DFT results

With r2SCAN, we obtain for the (11-23) surface plane of Al6C5 (No. 167) a surface formation energy of 0.47 J m⁻². Calculations on CuGaSiP2S (No. 144) with HSE06 yield a HSE06 minimum same-k energy spacing from the lowest conduction band to the next near the conduction band minimum (up to 5 eV) of 0.12 eV and a limited electron density-of-states effective mass (HSE06) of 0.56 m_0. Calculations on TaON (No. 29) with r2SCAN yield an elastic shear modulus of 96 GPa and an E of 255 GPa. Calculations on WO2 (No. 194) (temperature: 300) with r2SCAN+rVV10 yield a c-axis lattice thermal conductivity at 300 K from the Boltzmann transport equation with r2SCAN of 3.03 W/mK.